Computed values

LaYO2Se [P21/m], electrons / r²SCAN + spin-orbit coupling / absolute Seebeck coefficient S(T = 600 K) at doping level N = 1e+18 cm⁻³ -647 μV K⁻¹ / absolute Seebeck coefficient S(T = 600 K) at doping level N = 1e+19 cm⁻³ -449 μV K⁻¹ / absolute Seebeck coefficient S(T = 600 K) at doping level N = 1e+20 cm⁻³ -257 μV K⁻¹ / absolute Seebeck coefficient S(T = 600 K) at doping level N = 1e+21 cm⁻³ -106 μV K⁻¹